DFT (r2SCAN) run on BaIr2B2 (I4/mmm) finished: minimum iridium–boron bond distance d_min = 2.11 Å, minimum barium–iridium bond distance d_min = 3.48 Å
r2SCAN+U run on RbNiRu2O8 (C2/m) finished: minimum ruthenium–oxygen bond distance d_min = 1.73 Å, minimum nickel–oxygen bond distance d_min = 1.97 Å, minimum rubidium–oxygen bond distance d_min = 2.94 Å
DFT (r2SCAN) run on Ni5Pt6 (P2/m) finished: minimum nickel–platinum bond distance d_min = 2.58 Å
r2SCAN+rVV10 run on CdC12N2H10Br2 (P-1) finished: minimum hydrogen–carbon bond distance d_min = 1.08 Å, minimum nitrogen–carbon bond distance d_min = 1.34 Å, C–C nearest-neighbor distance = 1.35 Å, minimum nitrogen–cadmium bond distance d_min = 2.37 Å, minimum hydrogen–bromine bond distance d_min = 2.69 Å